formula & space group & case & theory & remark & result \\
\hline
hydroxylated (-111) surface of monoclinic HfO2, bearing 2.3 terminal and 2.3 bridging OH groups per square nanometre & - & reaction Co(CO)3(NO) → Co(CO)2(NO)* + CO (neutral ligand's displacement), 1.31 nm² surface cell & ωB97M-V//r2SCAN+rVV10 & not checked against measurements; a higher saddle may lie on the way; a more strongly bound state lies off this path; its electronic state is in doubt & activation barrier (from the adsorbed state) 0.69 eV; overall barrier (largest rise from any state to a later one, desorption included) 0.72 eV \\
C & Fd-3m & interstitial N, net spin 0 μB at charge +1 and 1 μB at charge 0 & DD-r2SCAN & such values missed their lab check & emission width at 0 K (electron capture at charge +1) 0.27 eV; emission width at 0 K (hole capture at charge 0) 0.22 eV \\
β-Si3N4 & P63/m & Os on Si's site, charge +1, spin 1/2, about Cs symmetry & DD-PBE0 on HSE06 geometries & - & net spin on all the N atoms 0.39 electrons; net spin on all the Os atoms 0.57 electrons; net spin on all the Si atoms 0.04 electrons \\
fluorinated β-Ga2O3(010) with 11.6 F/nm² & - & ligand transfer F* + Zn(CH3)2 → CH3* + ZnF(CH3), which hands CH3 to a top Ga atom (originally bonded to 3 F and 2 O), 1.37 nm² surface cell & rev-vdW-DF2//r2SCAN+rVV10 & not checked against measurements; the surface is metastable, as it has a lower form & reaction energy (from the separated reactants to the adsorbed products, before desorption) -1.39 eV; reaction energy (from the separated reactants to the separated products, in the surface's lowest form found) -0.37 eV \\